DFT results

Ni4In (No. 74) was studied in DFT-PBEsol, where its DOS near EF (about ±0.2 eV) equals 1.097 states/eV per atom, its spin polarization near the Fermi level equals -33.11 % and its largest atomic spin magnetic moment equals 0.293 μ_B.